Task: estimate the PBEsol result for hexagonal NiZr3Hf3Sb2 (space group P-62m, hexagonal).
Answer: ΔHf -0.63 eV atom⁻¹

Q: What does r²SCAN give for V3Pt4 (space group I4/mmm)?
A: The ΔHf is -0.47 eV atom⁻¹.

Q: What does PBEsol give for PtAgF6 (space group R-3) (started as R-3)?
A: The ΔHf is -1.27 eV atom⁻¹.

Q: What does r²SCAN give for hexagonal LiInO2 (space group P63/mmc, hexagonal)?
A: The ΔHf is -1.86 eV atom⁻¹.

Task: estimate the PBEsol result for orthorhombic Al5CoPdSr (space group Imm2, orthorhombic).
Answer: ΔHf -0.51 eV atom⁻¹

Q: What does RPA@r2SCAN give for rhombohedral TiSeHBr (space group R3m, rhombohedral)?
A: The ΔHf is -0.99 eV atom⁻¹.

Task: estimate the r²SCAN result for KGaSiS4 (space group C2).
Answer: ΔHf -0.99 eV atom⁻¹

Task: estimate the optB88-vdW result for cubic Ni4IrW (space group F-43m, cubic) (remark: doubtful: it includes the strain energy of another functional's geometry).
Answer: ΔHf -0.09 eV atom⁻¹

Q: What does PBEsol give for tetragonal Ni11Hf9 (space group I4/m, tetragonal)?
A: The ΔHf is -0.44 eV atom⁻¹.

Task: estimate the optB88-vdW result for orthorhombic CuPtPS2 (space group Cmc21, orthorhombic).
Answer: ΔHf -0.52 eV atom⁻¹

Task: estimate the HSE06 result for rhombohedral MoRe3S4Te4 (space group R3m, rhombohedral) (remark: doubtful: it includes the strain energy of another functional's geometry).
Answer: ΔHf -0.51 eV atom⁻¹

Q: What does WC give for trigonal ScSiIO6 (space group P312, trigonal)?
A: The ΔHf is -1.73 eV atom⁻¹.

Task: estimate the SevenNet-l3i5 (machine-learned potential) result for cubic yttrium monocarbide (space group F-43m, cubic).
Answer: ΔHf 0.43 eV atom⁻¹

Q: What does vdW-DF2 give for GaIn4As2Sb3 (space group I-4m2)?
A: The ΔHf is -0.14 eV atom⁻¹.

Q: What does SCAN give for tetragonal CrTiN (space group P4/nmm, tetragonal) (remark: doubtful: it includes the strain energy of another functional's geometry)?
A: The ΔHf is -1.29 eV atom⁻¹.

Q: What does MACE-MPA-0 (machine-learned potential) give for LaLuO3 (space group Imma)?
A: The ΔHf is -3.70 eV atom⁻¹.

Task: estimate the MS-B86bl result for trigonal Ag3Pt4Rh (space group P3m1, trigonal) (remark: doubtful: it includes the strain energy of another functional's geometry).
Answer: ΔHf 0.08 eV atom⁻¹

Task: estimate the HSE06 result for ilmenite-type ZnSnO3 (space group R-3).
Answer: ΔHf -1.60 eV atom⁻¹

Q: What does PBEsol give for hexagonal SnIn2Cu6Sb (space group P-6m2, hexagonal)?
A: The ΔHf is 0.08 eV atom⁻¹.

Task: estimate the PET-OMat-S (machine-learned potential) result for tetragonal OsV5Si2 (space group P-4m2, tetragonal).
Answer: ΔHf -0.54 eV atom⁻¹

Q: What does r2SCAN-L give for trigonal Ta2ZrSe4Te2 (space group P3m1, trigonal) (remark: doubtful: it includes the strain energy of another functional's geometry)?
A: The ΔHf is -0.86 eV atom⁻¹.

Q: What does PBEsol+D3(BJ) give for tetragonal ordered Sn0.5Ge0.25Si0.25 (space group I-42d, tetragonal) (remark: doubtful: it includes the strain energy of another functional's geometry)?
A: The ΔHf is 0.08 eV atom⁻¹.

Q: What does r²SCAN give for orthorhombic ordered In0.5Al0.5As0.75Sb0.25 (space group Fmm2, orthorhombic)?
A: The ΔHf is -0.42 eV atom⁻¹.

Task: estimate the MACE-MPA-0 (machine-learned potential) result for monoclinic ordered AlP0.2As0.6Sb0.2 (space group C2, monoclinic) (C2 order with 50% unlike pairs).
Answer: ΔHf -0.42 eV atom⁻¹

Task: estimate the SOGGA result for tetragonal Pd15CoMn4 (space group P4/mmm, tetragonal) (remark: doubtful: it includes the strain energy of another functional's geometry).
Answer: ΔHf -0.13 eV atom⁻¹

Task: estimate the MACE-MPA-0 (machine-learned potential) result for monoclinic Ga3Sc6Cd2Mg (space group C2/m, monoclinic).
Answer: ΔHf -0.41 eV atom⁻¹

Task: estimate the SevenNet-0 (machine-learned potential) result for orthorhombic RuYbSe3 (space group Pnma, orthorhombic) (remark: doubtful: it relaxed to a cell whose proportions differ from the given one's by over 8%).
Answer: ΔHf -0.89 eV atom⁻¹

Task: estimate the r²SCAN result for trigonal Cd3Ti9CN2 (space group P-3m1, trigonal).
Answer: ΔHf -0.79 eV atom⁻¹

Q: What does PBEsol give for tetragonal Cr3Ta2 (space group I4/mmm, tetragonal)?
A: The ΔHf is 0.00 eV atom⁻¹.

Q: What does HSE06 give for orthorhombic PtCo2SiO4 (space group Fmm2, orthorhombic)?
A: The ΔHf is -1.59 eV atom⁻¹.

Task: estimate the HSE06 result for Mg3CuN (space group Pm-3m).
Answer: ΔHf -0.24 eV atom⁻¹

Task: estimate the optB88-vdW result for rhombohedral Ge3Ga2Te6 (space group R-3m, rhombohedral) (remark: doubtful: it includes the strain energy of another functional's geometry).
Answer: ΔHf -0.12 eV atom⁻¹